Computed values

Calculations on gaseous PtBr2(CO)⁻ (doublet, anion of: dibromo(carbonyl)platinum) with ωB97X-D3(BJ) yield a distance from the Pt centre to the nearest ligand Br atom of 2.445 Å, a longest Pt–Br distance from the central atom to a ligand of 2.538 Å, a Pt–C distance of 1.832 Å, an angle subtended at Pt by two Br atoms of 104 °, a smallest bromine–platinum–carbon angle of 93 ° and a maximum bond angle θ(Br-Pt-C) of 163 °.